Computed values

Formula	Case	Theory	Remark	Result
gaseous ZnEt(OH)⁺	doublet, cation of: ethyl(hydroxo)zinc	ωB97X-D3(BJ)	-	zero-point energy 2.032 eV
gaseous WCl4(OH)⁻	triplet, anion of: tetrachloro(hydroxo)tungsten	ωB97X-D3(BJ)	-	zero-point energy 0.518 eV; lowest harmonic wavenumber 78 cm-1; highest harmonic wavenumber 3764 cm-1
gaseous Ru(CO)3(tBu-dad)	name: tricarbonyl(1,4-di-tert-butyl-1,4-diazabutadiene)ruthenium	ωB97X-D3(BJ)	-	zero-point energy 8.680 eV
gaseous ZnCl2(C2H4)⁻	doublet, anion of: dichloro(ethylene)zinc	ωB97X-D3(BJ)	-	zero-point energy 1.417 eV
gaseous FeBr2(CO)2⁺	sextet, cation of: dibromodicarbonyliron	ωB97X-D3(BJ)	a ground state's spin is unsure	zero-point energy 0.453 eV; lowest harmonic wavenumber 35 cm-1; highest harmonic wavenumber 2355 cm-1
gaseous NH2OH⁺	doublet, cation of: hydroxylamine	ωB97X-D3(BJ)	-	zero-point energy 1.086 eV; lowest harmonic wavenumber 408 cm-1; highest harmonic wavenumber 3644 cm-1
gaseous La(iPr-fmd)2⁺	singlet, cation of: bis(N,N'-diisopropylformamidinato)lanthanum	ωB97X-D3(BJ)	-	zero-point energy 11.832 eV
gaseous Mg(OMe)2⁻	doublet, anion of: dimethoxomagnesium	ωB97X-D3(BJ)	-	zero-point energy 2.192 eV
gaseous RhCl4⁻	triplet, anion of: rhodium tetrachloride	ωB97X-D3(BJ)	-	zero-point energy 0.124 eV; lowest harmonic wavenumber 52 cm-1; highest harmonic wavenumber 376 cm-1
gaseous SbF2Cl⁻	doublet, anion of: chlorodifluoroantimony	ωB97X-D3(BJ)	-	zero-point energy 0.102 eV
gaseous SiH2(iPr)	name: dihydrido(isopropyl)silicon	ωB97X-D3(BJ)	-	zero-point energy 2.978 eV
gaseous GaMe(nPr)⁺	singlet, cation of: methyl(propyl)gallium	ωB97X-D3(BJ)	-	zero-point energy 3.543 eV
gaseous Ru(C2H4)(CO)3	name: tricarbonyl(ethylene)ruthenium	ωB97X-D3(BJ)	-	zero-point energy 2.164 eV
gaseous NbF5(CO)⁻	doublet, anion of: carbonylpentafluoroniobium	ωB97X-D3(BJ)	-	zero-point energy 0.470 eV; lowest harmonic wavenumber 59 cm-1; highest harmonic wavenumber 2080 cm-1
gaseous InH2(SiMe3)⁺	doublet, in loosely held pieces, cation of: dihydrido(trimethylsilyl)indium	ωB97X-D3(BJ)	-	zero-point energy 3.361 eV
gaseous SiH3(OPh)	name: (phenoxy)silane	ωB97X-D3(BJ)	-	zero-point energy 3.314 eV
gaseous NbO(NH2)2	name: diamidooxoniobium	ωB97X-D3(BJ)	-	zero-point energy 1.454 eV; lowest harmonic wavenumber 67 cm-1; highest harmonic wavenumber 3655 cm-1
gaseous GeH(NMe2)2⁺	singlet, cation of: bis(dimethylamido)hydridogermanium	ωB97X-D3(BJ)	-	zero-point energy 4.770 eV
gaseous RhF3⁺	doublet, cation of: rhodium trifluoride	ωB97X-D3(BJ)	a ground state's spin is unsure	zero-point energy 0.176 eV
gaseous Mo(allyl)(CO)⁻	triplet, anion of: (allyl)(carbonyl)molybdenum	ωB97X-D3(BJ)	a ground state's spin is unsure	zero-point energy 2.107 eV
gaseous MoMe6⁻	doublet, anion of: hexamethylmolybdenum	ωB97X-D3(BJ)	-	zero-point energy 5.814 eV
gaseous GeMe(vinyl)	name: methyl(vinyl)germanium	ωB97X-D3(BJ)	-	zero-point energy 2.112 eV
gaseous MoH(CO)	name: carbonylhydridomolybdenum	ωB97X-D3(BJ)	-	zero-point energy 0.318 eV; lowest harmonic wavenumber 130 cm-1; highest harmonic wavenumber 2153 cm-1
gaseous FeCp⁺	quintet, cation of: (cyclopentadienyl)iron	ωB97X-D3(BJ)	-	zero-point energy 2.277 eV
gaseous Zr(OMe)3(SMe)	name: (methanethiolato)trimethoxozirconium	ωB97X-D3(BJ)	-	zero-point energy 4.460 eV
gaseous WHF4⁻	triplet, anion of: tetrafluorohydridotungsten	ωB97X-D3(BJ)	-	zero-point energy 0.355 eV; lowest harmonic wavenumber 127 cm-1; highest harmonic wavenumber 2047 cm-1
gaseous InHFCl	name: chlorofluorohydridoindium	ωB97X-D3(BJ)	-	zero-point energy 0.245 eV
gaseous Sn(iPr)(NMe2)⁻	doublet, anion of: (dimethylamido)(isopropyl)tin	ωB97X-D3(BJ)	-	zero-point energy 4.698 eV
gaseous SnMe2(OMe)⁺	singlet, cation of: methoxodimethyltin	ωB97X-D3(BJ)	-	zero-point energy 3.126 eV
gaseous Cu(OiPr)	name: isopropoxocopper	ωB97X-D3(BJ)	-	zero-point energy 2.653 eV
gaseous IrO2F2⁻	singlet, anion of: difluorodioxoiridium	ωB97X-D3(BJ)	-	zero-point energy 0.262 eV; lowest harmonic wavenumber 90 cm-1; highest harmonic wavenumber 1063 cm-1
gaseous SeF⁻	singlet, anion of: selenium monofluoride	ωB97X-D3(BJ)	-	zero-point energy 0.035 eV; harmonic wavenumber 559 cm-1